Computed values

TaScCa2O6 (space group P4/mmm)
functional: GGA-PBEsol
remark: doubtful
electron effective mass: 0.42 m_e

InSe, atomically thin sheet, -0.8% uniaxial strain along a shortest lattice vector
functional: GGA-PBEsol
electron effective mass: 0.18 m_e

ZrLi3NaSe2S2 (space group Cmm2)
functional: vdW-DF-cx
remark: doubtful
electron effective mass: 1.08 m_e

MgC2 (space group P42/mnm), +3% biaxial strain in the (100) plane, other dimensions held
functional: GGA-PBEsol
electron effective mass: 0.45 m_e

Ga5Al3Se7S (space group P3m1)
functional: N12
electron effective mass: 0.24 m_e

InGa6As7 (space group R3)
functional: HSE
electron effective mass: 0.05 m_e

HfSn3O8 (space group C222), on the lattice of Sn3GeO8
functional: vdW-DF2
electron effective mass: 0.29 m_e

V2PbO6 (space group P-31m)
functional: HSE
remark: doubtful
electron effective mass: 1.72 m_e

XeC2O4F2 (space group C2/m), at 1 GPa
functional: rVV10
electron effective mass: 2.11 m_e

cinnabar-type HgSe, at 1 GPa
functional: r²SCAN+D3(BJ)
electron effective mass: 0.60 m_e
experimental value: HgSe (zinc blende, F-43m) at ambient pressure: electron mass 0.03 m_e

ScAsS4 (space group I-4)
functional: LDA
electron effective mass: 1.19 m_e

Ag2SiO3 (space group P212121)
functional: r²SCAN
electron effective mass: 0.50 m_e

SO2 (space group Aea2), at 1 GPa
functional: PBEsol+D3
electron effective mass: 1.61 m_e

Nb2TaSe6H3 (space group Cc)
functional: HLE17
remark: doubtful
electron effective mass: 0.77 m_e

NbSn2LaO6 (space group R-3)
functional: GGA-PBEsol
electron effective mass: 0.87 m_e

Zn2PbSeTe2 (space group P3m1)
functional: GGA-PBEsol
electron effective mass: 0.40 m_e

GeI2 (space group P63mc)
functional: EV93
electron effective mass: 0.35 m_e

ordered Si0.5Sn0.5 (space group P3m1)
functional: revTPSS
electron effective mass: 0.12 m_e

Cs2SiF6 (space group Fm-3m)
functional: LDA
electron effective mass: 0.49 m_e

Ag4SiGeS6 (space group P1), -2% uniaxial strain along [100]
functional: r²SCAN
electron effective mass: 0.21 m_e

Bi2CdS4 (space group R-3m)
functional: r²SCAN+rVV10
electron effective mass: 0.24 m_e

Cu2CdSiS4 (space group I-42m)
functional: GGA-PBEsol
electron effective mass: 0.17 m_e

Cu2NbVO6 (space group R3), -4.5% uniaxial strain along [0001], other dimensions held
functional: EV93
remark: doubtful
electron effective mass: 2.98 m_e

HgMg3S3Se (space group Amm2)
functional: HSE
electron effective mass: 0.21 m_e

CaSeF (space group C2/m)
functional: HSEsol+SOC
electron effective mass: 0.68 m_e

C10H15N3S8 (space group P1)
functional: rev-vdW-DF2
electron effective mass: 3.02 m_e

OsKCsO4 (space group I-4)
functional: r²SCAN
electron effective mass: 3.71 m_e

Nb2O5 (space group C2/m)
functional: r²SCAN
remark: doubtful: a label or description may not fit the structure that was computed
electron effective mass: 0.76 m_e
experimental value: Nb2O5 (α): electron mass 4 m_e (oxygen-deficient, n-type, Seebeck effect)

CdSe (space group R-3m)
functional: MVS
electron effective mass: 0.21 m_e
experimental value: CdSe (P63mc): electron mass 0.13 m_e (mean value)

Ti3Sr2BaO9 (space group P-3m1), +2.4% uniaxial strain along [11-20], other dimensions held
functional: mBJ
remark: doubtful: the result may have an error that comes from the set-up or the analysis
electron effective mass: 0.81 m_e

Sn2HgMgO6 (space group R3)
functional: GGA-PBEsol
electron effective mass: 0.20 m_e

BaSbH (space group P1)
functional: TASK
remark: doubtful
electron effective mass: 0.19 m_e